Calculated properties

formula; symmetry; method; remark; ΔH_mix relative to CdS (F-43m) and CdSe (F-43m) [meV atom⁻¹]
Cd2SeS; P-4m2, No. 115; DFT-LDA; doubtful: it includes the strain energy of another functional's geometry; 5.779